## amorphous Ga2O3, 108 O atoms, defect-free, quenched sample 7
LAK on r2SCAN geometries results
remark: such values missed their lab check; a learned potential made the glass
site-averaged absolute value of C_Q for ¹⁷O (all O sites): 4.97 MHz
average absolute nuclear quadrupole coupling constant (C_Q) of ¹⁷O for the 99 sites with 3-fold metal coordination: 5.14 MHz
average absolute nuclear quadrupole coupling constant (C_Q) of ¹⁷O for the 7 sites with 4-fold metal coordination: 2.43 MHz